First-principles data

We ran PBEsol on the band of the Si-N stretch of NH2 bonded to Mo and Si (one mode per cell) at the reacting site after the step Mo(CO)6 → Mo(CO)5* + CO on β-phase Si3N4 (0001) surface with areal densities of 6.0 NH2/nm² and 6.0 NH/nm² (cell area 1.5 nm²) (remark: the product may have lower forms) and found that its mean length of the stretching bonds is 1.778 Å.
We ran rev-vdW-DF2 on the band of the O-H stretch of OH bonded to Zr (the 2nd highest in wavenumber of 3 such; one mode per cell) at the reacting site before the step Zr-O-H* + Hf(NMe2)4 → Zr-O-Hf(NMe2)3* + HNMe2 (earlier: ZrCl4 binds at O-H and loses Cl as HCl, then H2O replaces the grafted group's Cl with OH, releasing HCl (three times)) on α-cristobalite SiO2(101) with a single-silanol density of 4.9 nm⁻² (cell area 1.6 nm²) and found that its mean length of the stretching bonds is 0.970 Å.
When the band of the Si-H stretch of SiH bonded to three Si (5 modes per cell) at the reacting site before the step Si-H* + Hf(MeCp)2Me(OMe) → Si-Hf(MeCp)2(OMe)* + CH4 on Si(100)-(2×1), with one H on each dimer atom (1.2 nm² cell) is calculated with r2SCAN+rVV10, the mean length of the stretching bonds is 1.493 Å and the Cartesian force constant between the bond's two atoms (along the bond) is 16.1 eV/Å².
When the band of the antisymmetric C-H stretch of CH3 bonded to C (mixed with the antisymmetric C-H stretch of CH2 bonded to C and Zn; 3 modes per cell) at the reacting site before the step O-H* + O-ZnEt* → (O)2Zn* + C2H6 (earlier: ZnEt2 binds at O-H and loses Et as C2H6) on amorphous InGaZnO4 with a surface OH density of 6.9 nm⁻² (cell area 1.2 nm²) is calculated with r2SCAN+rVV10 (remark: one small patch, and a learned potential made the glass), the mean length of the stretching bonds is 1.095 Å, the Cartesian force constant between the bond's two atoms (along the bond) is 29.1 eV/Å² and the share of the named motion in the band is 65 %.